First-principles data

| Formula | Symmetry | experiment | Method | Remark | Heat of formation [eV/atom] |
|---|---|---|---|---|---|
| SrBe2N2 | I4/mcm | - | r2SCAN+rVV10 | - | -1.27 |
| Y2PdPtGa4Al8 | I4/mmm | - | r²SCAN | - | -0.66 |
| wadsleyite (Mg2SiO4) | Imma | formation enthalpy -2142 kJ/mol, or -3.1715 eV/atom (β, 298 K) | GGA-PBEsol | - | -2.85 |
| USeTe | Pnma | - | vdW-DF2 | doubtful: it includes the strain energy of another functional's geometry | -0.96 |